First-principles data

O hopping along Ge(for Si³⁺)-CH2(for O)-Si⁴⁺ at a Si(001)/SiO2 interface, model A (across 1: Si-O-Si 118°) at -4.0% strain; HSE06 (VASP, on a learned potential's structure, spin orbit: False); E_form vs. the atom in crystalline Si: 1.91 eV; migration energy barrier: 1.57 eV
B-segregated Σ13(510) tungsten grain boundary (interstitial position 1); r2SCAN meta-GGA; ΔE_seg per defect: -4.61 eV; excess volume ΔV/A: 0.360 Å; area-specific resistance: 1.005 fΩ m²
B for Si in plane 5 (site 1, with 4 Si as neighbours) at a contact of amorphous Ti0.50Si0.50 on Si, sample 1; r2SCAN meta-GGA; change in volume relative to the undoped structure: -12.1 Å3; energy retained once the dopant has been removed: 0.00069 eV; absolute residual volume change after dopant removal: 0.10 Å3
Cu Σ5(310) grain boundary; LDA (Quantum ESPRESSO, on a learned potential's structure); grain boundary formation energy: 1.06 J/m^2
In-for-Si substitution at plane 3, site 4 (4-fold coordinated by Si) in a-Ti0.50Si0.50-on-Si contact sample 14; a tunnelling model on HSE06 + spin-orbit coupling; log₁₀[ρc/(Ω cm²)]: -8.72
H3Si–SiH3 bond insertion by AlH; OrbMol (a learned potential, on PBE0 structures); ΔEr: -96.65 kJ/mol
O2 on Re(0001) with 3/4 ML O*; r²SCAN (VASP); activation energy for O2 dissociation: 0.16 eV; O2 dissociative adsorption energy E_ads: -6.77 eV; initial work function before O2 adsorbs: 6.24 eV
a Σ3(111) grain boundary in Mo with O in hole 1, in a 2-fold cell; LDA (CP2K, on a learned potential's structure); area-specific resistance: 0.7812 fΩ m²
O/Sc(0001); r²SCAN (VASP); Ead of O at 1/4 ML coverage: -6.76 eV; differential O adsorption energy from 1/4 to 1/2 ML: -6.72 eV; differential Ead of O (θ from 1/2 to 1 ML): -6.70 eV; wavenumber of the perpendicular mode of adsorbed O at 1/4 ML: 284 cm^-1
cobalt (0001) surface with adsorbed O from an O2 exposure of 3 × 10⁻⁶ Torr·s at 350 K; kinetic Monte Carlo on r²SCAN (VASP); Θ(O): 0.09 ML
Al hopping along O-Si⁴⁺-O in amorphous SiO2, model A (around 76: Si-O-Si 137° and 158°); r²SCAN (VASP, on a learned potential's structure); reaction energy of the hop: 1.45 eV; migration energy barrier: 1.45 eV
Sb for Si in plane 1 (site 2, with 4 Ti and 3 Si as neighbours) at a contact of amorphous Ti0.50Si0.50 on Si, sample 14; PET-MAD (a learned potential, unrelaxed); E_seg (bulk → site): 0.245 eV
Co Σ9(114) GB (model 2) with two interstitial F atoms at positions 1 and 3; r2SCAN meta-GGA; ΔE_seg per defect: -2.05 eV; grain boundary formation energy: -1.34 J/m^2; excess volume ΔV/A: 0.984 Å
Ga atom migrating along Si(0)–Si(II)–O in Si(110)–SiO2 interface model A (entry 2, 2.34 Å Si–Si bond, 128° Si–O–Si angle) strained by -1.2%; PET-MAD (a learned potential); reaction energy of the hop: 0.343 eV; migration energy barrier: 1.20 eV
Cu Σ19(331) GB with S substituting for Cu at the compressed site; r2SCAN meta-GGA; ΔE_seg per defect: -0.615 eV; grain boundary formation energy: 0.208 J/m^2; excess volume ΔV/A: 1.23 Å; area-specific resistance: 0.9142 fΩ m²
a (21-30) grain boundary in Ru with S for its roomy atom and S for its tight atom; PET-MAD (a learned potential); ΔE_seg per defect: -1.13 eV; grain boundary formation energy: 0.316 J/m^2; excess volume ΔV/A: 1.12 Å
Si migration along Si³⁺–O–Si⁴⁺ at the Si(110)/SiO2 interface under -0.1% strain (model A, crossing 1, Si–O–Si angle 125°); PET-MAD (a learned potential); E_form vs. the atom in crystalline Si: 3.13 eV; reaction energy of the hop: 0.262 eV; migration energy barrier: 0.416 eV
B-on-Ge substitutional defect with 1 Ti and 4 Ge neighbours in the amorphous Ti0.33(Si,Ge)0.67 overlayer on Si0.5Ge0.5 (contact sample 2, site 1); r2SCAN meta-GGA; change in volume relative to the undoped structure: -9.99 Å3; energy retained once the dopant has been removed: -0.00038 eV; absolute residual volume change after dopant removal: 0.10 Å3
Ru(10-12) GB with C_i at site 2 and C_Ru at the small-volume site; PET-MAD (a learned potential); ΔE_seg per defect: -0.457 eV; excess volume ΔV/A: 0.793 Å
S_Ge on the film side of the a-Ti0.50(Si,Ge)0.50/Si0.5Ge0.5 contact (sample 20, site 2, neighbors: 2 Ti + 2 Ge + 2 Si); HSE06 + spin-orbit coupling (remark: the film changed); E_seg (bulk → site): -2.63 eV; ΔΦBn: 0.0592 eV
H migration in the +1 charge state along the O–Si⁴⁺–O path at a thick Si(001)/SiO2 interface (model D, around site 16, Si–O–Si angles 131° and 139°); HSE06 (CP2K, on relaxed structures); defect formation energy relative to the atom in c-Si and an equally charged host: -1.67 eV; reaction energy of the hop: 0.433 eV
Pt hopping along Si⁴⁺-O-Si⁴⁺ in amorphous SiO2, model A (across 6: Si-O-Si 126°) at -4.0% strain; PET-MAD (a learned potential); reaction energy of the hop: -0.742 eV; migration energy barrier: 0.873 eV
CH2–Si(4+)–CH2 diffusion step of carbon at the (110)-oriented Si/SiO2 boundary (structure D, oxygen replaced by CH2 at both ends, 158° and 135° Si–O–Si angles around site 28); PET-MAD (a learned potential); reaction energy of the hop: 0.474 eV; migration energy barrier: 4.41 eV
oxygen on a monolayer of Ag on Au(111); the mean of r²SCAN and BEEF-vdW; Ead of O at 1/4 ML coverage: -0.447 eV; differential O adsorption energy from 1/4 to 1/2 ML: 0.542 eV; differential Ead of O (θ from 1/2 to 1 ML): 1.53 eV; Φ(1/4 ML) − Φ(clean): 1.15 eV; wavenumber of the perpendicular mode of adsorbed O at 1/4 ML: 378 cm^-1; energy to exchange the top two layers with adsorbed oxygen: 0.026 eV/atom